First-principles data

| Formula | System | Functional | Remark | E_t − E_v (0/-2), 4H-SiC [eV] | 0/-2 ionization level below the CBM of 4H-SiC [eV] | (0/-2) charge transition level above the VBM of amorphous SiO2 [eV] | Trap level (0/-2) below E_C of a-SiO2 [eV] |
|---|---|---|---|---|---|---|---|
| interstitial oxygen near the interfaces of SiO2 on the polar basal faces of 4H-SiC | 0.6 Å into the amorphous SiO2 from interface 2, the C face, (000-1), of 4H-SiC against SiO2, bonded to 2 Si at charge 0, bonded to 2 Si at charge -2 | HSE06 | one site in one model; includes a wider rearrangement of the stack; its rebonding leaves an atom further out short of a bond; the defect moves or rebonds away from this site; not converged with the cell's size; this method missed its lab check | 2.79 | 0.34 | 5.02 | 2.45 |